crystal, system, functional, remark, result
"C-doped BP (F-43m, 6.7×10²⁰ cm⁻³, 1.56% of B sites substituted)", "periodic array of neutral dopants, at the undoped r2SCAN lattice, no spin-orbit coupling", TASK on r2SCAN geometries, the same calculation in HSE06 missed its lab check; the Fermi level is uncertain, Fermi level position above the VBM 1.558 eV
"GaAlAs2:Si (P-4m2, 12.5% of Al sites, [Si] = 1.4×10²¹ cm⁻³)", "ordered alloy, periodic array of neutral dopants, at the undoped r2SCAN lattice, no spin-orbit coupling", r2SCAN, the same calculation in HSE06 missed its lab check; the sampled k-points may miss some valleys, Fermi level position above the VBM 1.933 eV; blue shift of the absorption edge 0.437 eV; optical effective mass of the conduction electrons 0.374 mₑ; unscreened plasma energy ħω_p 2.25 eV
In-site-doped In2O3 (Ia-3) with [Re]/([Re] + [In]) = 3.12% (9.5×10²⁰ cm⁻³), "periodic array of neutral dopants, site beside 6 O, at the undoped r2SCAN lattice, site symmetry -3, no spin-orbit coupling", LAK on r2SCAN geometries, the same calculation in HSE06 missed its lab check, Fermi level position above the VBM 3.131 eV; blue shift of the absorption edge 1.221 eV; optical effective mass of the conduction electrons 0.406 mₑ; unscreened plasma energy ħω_p 1.80 eV